DFT results

* NiAs-type SnCu in P6_3/mmc, hexagonal, arsenic substitutional on copper, As doping level: 25%: r²SCAN cell parameter a 4.178 Å, c 5.401 Å, average distance from the dopant site to its 8 nearest neighbors 2.940 Å, relative change in mean atomic volume 9.843 %
* VCoGe in Pnma, orthorhombic, (010)-oriented surface, 5.5 Å thick film: GGA-PBEsol vacuum work function 4.71 eV
* HfSTe, Lu substituting for Hf (12-fold site) in a sheet, 1 in 12: WC calculated energy of the lowest unoccupied state relative to the highest occupied state 0.000 eV
* MgLaCuZn in F-43m, cubic: GGA-PBEsol N(E) within ~0.2 eV of E_F 0.485 states/eV per atom, ⟨v_F⟩ 4.404 10⁵ m/s, Voigt–Reuss–Hill shear modulus 25.96 GPa, Young's modulus (Voigt–Reuss–Hill average) 68.54 GPa, c11 98.71 GPa, c12 45.87 GPa
* caesium hexafluoroiridate(IV) (Cs2IrF6) in Fm-3m, cubic, neutral cesium vacancy, supercell size: 36 atoms: r²SCAN net magnetic moment of the simulation cell (spin only) 5 μ_B, largest local magnetic moment (spin contribution) 0.717 μ_B
* SrMgZn in P31m, trigonal, neutral magnesium self-interstitial, 27-atom supercell, referenced to the pure elements: GGA-PBEsol ΔE_f 1.48 eV
* ScPtAgIn in F-43m, cubic, (110)-oriented surface, 11.6 Å thick film: r²SCAN+SOC (remark: doubtful) N(E) within ~0.2 eV of E_F 0.488 states/eV per atom
* BaVAsO6 in P312, trigonal, (11-20)-oriented surface, 5.0 Å thick film: HLE16 electron affinity (EA) 6.68 eV
* chalcostibite copper antimony disulphide, silver substitutional on antimony, 1 out of 8: GGA-PBEsol substitution energy E_sub 1.08 eV
* La2Pt3PdSn2 in P3m1, trigonal: GGA-PBEsol (remark: without LO-TO splitting) top zone-centre optical mode 169 1/cm
* Sn3TeSe3 in P21/m, neutral Se vacancy (4-fold site), 28-atom cell, from the pure elements: HSE (remark: doubtful: it includes the strain energy of another functional's geometry) ΔE_f 0.74 eV
* Ta5Mo in C2/m, monoclinic, hafnium substitutional on tantalum (site 3 of 3), 1 out of 20: HSEsol N(E) within ~0.4 eV of E_F 0.811 states/eV per atom
* Ga3BN3P in P3m1, trigonal, (11-20)-oriented surface, 6.4 Å thick film: vdW-DF2 (remark: doubtful: it includes the strain energy of another functional's geometry) surface formation energy 1.26 J m⁻²
* cubic tantalum(IV) carbide, (001)-oriented surface, 4.4 Å thick film: r²SCAN+rVV10 N(E) within ~0.2 eV of E_F 0.341 states/eV per atom
* W4AlSe8 in F-43m, (001) surface, 10.1 Å film: r²SCAN surface formation energy 0.35 J m⁻²
* Ag2CdSiS4 in Pmn21, Bi substituting for S (site 1 of 3), 1 in 16: AM05 (remark: doubtful: the moment doesn't fit the electron count, so bands are partly filled on this k-mesh) net magnetic moment of the simulation cell (spin only) 0.873 μ_B, largest local magnetic moment (spin contribution) 0.252 μ_B